Calculated properties

α-Al2O3 (space group R-3c), Tc on Al's site, charge +3, spin 1/2, about C1 symmetry, nucleus: Al with 6 O at 1.79 to 2.11 Å, 2.91 Å from the atom with the most spin by DD-PBE0 on HSE06 geometries (remark: the isotropic part lacks core polarization) -> ²⁷Al Fermi contact coupling A_iso 16.4 MHz, ²⁷Al dipolar hyperfine coupling b (A∥ = a_iso + 2b) 1.73 MHz
non-crystalline In–Ga–Zn oxide with [In]:[Ga]:[Zn] = 4:1:1, O atom (bonded to 3 In; 2.78 Å from the defect) at an O vacancy holding one H (charge +1; as H on metal; the missing O was bonded to 4 In; nearest metals In at 2.1 Å, In at 2.3 Å, In at 2.5 Å, In at 2.6 Å and Ga at 3.3 Å) by r2SCAN (remark: such values missed their lab check; a learned potential made the glass) -> ¹⁷O quadrupole coupling C_Q (eQV_zz/h) 5.71 MHz, EFG asymmetry parameter η 0.34
Si–N bond cleavage by F⁻ in the silicon nitride cluster model SiF3-N(SiH3)2 in aqueous solution, explicit solvation by 6 further H2O, 1 mol dm⁻³ etchant, by an associative mechanism by PBE0-D3(BJ)/SMD//B3LYP-D4 (remark: this method missed its lab check) -> ΔG of the reactant complex vs. separated reactants (25 °C) 23.9 kJ mol⁻¹, relative Gibbs energy of intermediate 1 (adduct, 25 °C, separated reactants = 0) -29.0 kJ mol⁻¹, ΔG_TS2 relative to the free reactants (Si-O bond forming, T = 25 °C) -1.3 kJ mol⁻¹, Gibbs free energy of the second intermediate (adduct) relative to the separated reactants at 25 °C -15.7 kJ mol⁻¹, relative free energy of TS3 (2 H transfers, 25 °C, isolated reactants = 0) 12.8 kJ mol⁻¹, Int3 adduct free energy vs. free reactants (25 °C) -27.2 kJ mol⁻¹
α-cristobalite SiO2(101) with 4.9 ≡Si-OH per nm² (one OH per surface Si bearing it), etch step (*O)2(*S)SiF + HF(g) + NH3(g) → (*O)(*S)SiF2 + *OH + NH3(g) (HF breaking the Si-O back bond, with NH3 as the proton's relay; S in place of one of the site's O neighbours), cell area 1.63 nm² by rev-vdW-DF2//r2SCAN+rVV10 (remark: r2SCAN+rVV10 missed its lab check on barriers; a higher saddle may lie on the way; the saddle covers only a later part of the step) -> activation energy from the adsorbed state 1.27 eV, ETS relative to the separated reactants -0.38 eV
Cu2O (space group Pn-3m), Zn on Cu's site, net spin 0 μB at charge +1 and 1 μB at charge 0 by r2SCAN (remark: other motions may carry the capture; one vibration describes it poorly; such barriers missed their lab check, and real ones can be far lower) -> ΔEb for e⁻ capture (Marcus), initial charge state +1 0.06 eV
F at the Σ7 (321)[-111] symmetric tilt grain boundary in fcc Cu, substituting for Cu, 4.18 solute atoms per nm² by LAK + Landauer transport (remark: the same calculation in r2SCAN missed its lab check on pure metals' clean boundaries; may not be converged) -> solute-induced increase in specific grain boundary resistance 0.47 fΩ m², specific resistance 0.632 fΩ m², average probability of electron reflection 41.9 %, ballistic Landauer conductance per unit area 0.6628 ×10¹⁵ S/m²
non-crystalline In–Ga–Zn oxide with [In]:[Ga]:[Zn] = 2:1:3, O atom (neighbours Ga at 1.82 Å (which has 4 O), Zn at 1.96 Å (4 O), In at 2.12 Å (6 O)), melt-quench model no. 7, without defects, 1 eV smearing, energy calibration from the experimental ZnO peak position by LAK with a full core hole on r2SCAN geometries (remark: such values missed their lab check; a learned potential made the glass) -> leading-edge position of the O K-edge XAS at σ_abs = 0.25 Mb 531.81 eV, O K-edge XAS centroid (528–548 eV) 538.67 eV, E_peak (O K-edge XAS, peak 1 of 4) 533.7 eV, E_peak (O K-edge XAS, 2nd of 4 peaks) 537.5 eV, O K-edge XANES peak position (peak 3 of 4) 540.9 eV, position of the 4th of 4 absorption peaks at the O K edge 546.3 eV
Ge(111):H (1 H per topmost Ge), ordered monolayer of the alkyne C20H38 (Ge-H* + R-C≡CH → Ge-CH=CHR*, R = octadecyl), 3.61 molecules/nm², 1 per cell by optB88-vdW on rev-vdW-DF2 geometries (remark: this kind of calculation missed its lab check; such changes were mostly too negative) -> coating-induced vacuum level shift without band bending -0.87 eV
O vacancy near the interface of SiO2 on the polar faces of GaN, 1.1 Å into the amorphous SiO2 from interface 2, the N face, (000-1), of GaN against SiO2, total charge 0, reaction: Si-Si + HF → Si-F + H-Si by r2SCAN + harmonic transition-state theory (remark: one path at one site in one model; more than one step, with one saddle converged; only H's modes are counted; no tunnelling; not checked against measurements) -> KIE (kH/kD) of the forward reaction at 125 °C 3.9, KIE (kH/kD) of the forward reaction at 400 °C 2.4, factor by which the reverse reaction is faster with hydrogen than with deuterium at 125 °C 2.8, factor by which the reverse reaction is faster with hydrogen than with deuterium at 400 °C 2.0
NiSi (space group Pnma, no. 62), cadmium on the nickel site (Cd_Ni) by optB86b-vdW on r2SCAN geometries (remark: not checked against measurements) -> heat of solution of cadmium (references: bulk Cd and bulk Ni) 3.44 eV
ligand-exchange reaction SiH(N(CH3)2)3 + SiH2Cl2 → SiCl(N(CH3)2)3 + SiH3Cl in the gas phase by r2SCAN-D4//ωB97X-D3(BJ) (remark: not checked against measurements) -> heat of reaction ΔH at 298 K -24.5 kJ mol⁻¹
4H-SiC (space group P63mc), Cd on C's site, 4H polytype, hexagonal (h) C site, neutral, 2 unpaired electrons by r2SCAN + T-matrix (remark: not checked against measurements; leaves out scattering by the defect's spin or reorientation) -> frequency of the lowest phonon-scattering resonance, sharp or broad, determined from scattering phase shifts 2.8 THz
gas-phase protolysis Sc(Me-amd)3 + HCl → Sc(Me-amd)2Cl + HMe-amd, HMe-amd: N,N'-dimethylacetamidine, Me-amd: N,N'-dimethylacetamidinate by ωB97X-D3(BJ) -> Sc-Cl distance (new bond, first product) 2.34 Å, first-product Mayer bond order for the newly created Sc–Cl bond 0.95, Hirshfeld charge q(Sc) in the first product 0.54 e, length of the new hydrogen–nitrogen bond in the second reaction product 1.00 Å, H–N Mayer bond order in the second product (new bond) 0.97
amorphous oxide of Ga and Zn in the atomic ratio 1:2, O atom (bonded to 1 Ga and 2 Zn; 2.78 Å from the defect) at an O vacancy (charge 0; the missing O was bonded to 1 Ga and 3 Zn; nearest metals Zn at 1.4 Å, Ga at 1.7 Å, Zn at 1.9 Å, Zn at 2.4 Å and Zn at 3.4 Å) by HSE06 on r2SCAN geometries (remark: such values missed their lab check; a learned potential made the glass) -> ¹⁷O quadrupole coupling C_Q (eQV_zz/h) 4.92 MHz
bond-breaking step that turns adsorbed CH3CNCH3 into adsorbed CH3CNCH2 plus hydrogen adatom on Co/Si-terminated CoSi2(110) by rev-vdW-DF2 (remark: not checked against measurements) -> reaction energy with each species adsorbed separately 0.40 eV
the aqueous cleavage of the Si-O bond of SiF3-OSiH3 (a cluster model of SiO2) by HF2⁻, 1 further explicit water, etchant at 1 mol/L, associative path by ωB97M-V/C-PCM//B3LYP-D4 (remark: this method missed its lab check; the change with temperature is unreliable; with so few waters the barrier may be far off) -> log10 of the pseudo-first-order Eyring rate constant per bond in s⁻¹ at 80 °C and 1 mol/L etchant 6.7
hafnon (HfSiO4), silicon-on-hafnium antisite defect neighboring fluorine on the oxygen site (Si_Hf–F_O), ground-state structure at each charge state q by r2SCAN (remark: not checked against measurements) -> defect relaxation volume in charge state -1 at EF = E_VBM 8.8 Å³, charge-state -1 relaxation volume, Fermi level pinned to the conduction band edge 4.9 Å³, sensitivity of the defect formation energy to biaxial tensile strain in the (001) plane, charge state -1, electron chemical potential at the VBM -141 meV/%, dE_f/dε for uniaxial stress ∥ [100] (ε > 0 in tension, q = -1, EF = E_VBM, min. over orientations) -73 meV/%, strain coefficient of the formation energy (tension positive) for uniaxial loading along [100] with free lateral relaxation, most positive over orientations, charge -1, Fermi level at EV -61 meV/%
near-interfacial In_i defect in an a-Al2O3/a-InGa3Zn2O8 stack, 3.8 Å into the amorphous InGa3Zn2O8 from interface 1, bonded to 5 O at charge +3 by HISS (remark: one site in one model; shallow levels aren't counted; includes a wider rearrangement of the stack; the defect moves or rebonds away from this site) -> lowest-formation-energy charge state across the whole amorphous InGa3Zn2O8 band gap 3 e
first intermediate of Si-Si bond rupture in the silicon model cluster SiF3-SiH2F by HF2⁻ in water, 3 further explicit waters, etchant at 1 mol/L, associative path; at this point: adduct by ωB97M-V/SMD//B3LYP-D4 -> Wiberg bond order (WBO) of the silicon–silicon bond to the leaving group 0.86, net atomic charge of the silicon centre from intrinsic atomic orbitals 1.64 e, IAO-derived partial atomic charge on the Si being displaced 0.78 e, Si–O Wiberg index for the newly created bond 0.69
monoclinic ZrO2 (space group P21/c), N on O's site next to Ti on Zr's site, charge +2, at a 3-fold site of O, C1 symmetry, atom: the defect's N, with 1 O, 1 Ti and 1 Zr as neighbours by r2SCAN -> highest local vibrational mode (LVM) frequency with only this atom allowed to move 769 cm^-1, single-atom vibrational frequency along the axis of intermediate stiffness with all other atoms frozen 553 cm^-1, Einstein-oscillator wavenumber ν̃_E for one atom vibrating along its axis of smallest force constant in an otherwise rigid lattice 353 cm^-1
non-crystalline In–Ga–Zn oxide with [In]:[Ga]:[Zn] = 2:1:1, In atom (bonded to 6 O; 3.43 Å from the defect) at an O vacancy holding one H (charge +1; as H on metal; the missing O was bonded to 1 In and 2 Ga; nearest metals Ga at 1.7 Å, Ga at 2.2 Å, In at 2.3 Å, In at 3.0 Å and Zn at 3.4 Å) by r2SCAN (remark: not checked against measurements; a learned potential made the glass; without the cell's charged background, about 0.2 eV higher per unit of positive charge; with the core hole its sign may differ) -> initial-state In 1s binding energy relative to the average for indium in the defect-free film 0.11 eV, initial-state In 1s core-level binding energy shift relative to the same atom in the defect-free structure 0.10 eV
F-43m AlP host with zinc incorporated at 1.56% of the aluminum lattice positions (3.8×10²⁰ cm⁻³), periodic neutral impurities, r2SCAN lattice of the undoped host, spin-orbit coupling neglected by TASK on r2SCAN geometries (remark: not checked against measurements) -> number of free holes per dopant atom 1
InAlP2 (P-4m2) containing 1.4×10²¹ Mg atoms/cm³ in place of 12.5% of the In atoms, ordered alloy supercell, periodic charge-neutral doping, pristine r2SCAN lattice constants, SOC not included by TASK on r2SCAN geometries (remark: the same calculation in HSE06 missed its lab check) -> optical effective mass for the same hole doping modelled by a uniform neutralising background instead of dopants 0.684 m₀, unscreened free-carrier plasma energy of the dopant-free host under p-type jellium doping to the same carrier concentration 1.66 eV
rutile TiO2, gold on the titanium site (Au_Ti), magnetic moment 1 μB in charge state 0 and 0 μB in charge state -1, metastable configuration in charge states 0 and -1 by DD-r2SCAN (remark: one charge is never the lowest (negative U); depends on the cell's size; a lower state was found; such barriers missed their lab check, and real ones can be far lower) -> classical e⁻ capture barrier (CCD curve crossing, q_initial = 0) 0.32 eV, ΔEb for e⁻ capture (Marcus), initial charge state 0 0.24 eV